Calculations on BaPd₃Si₅ [C2/m] with r²SCAN yield a calculated band gap of 0.00 eV.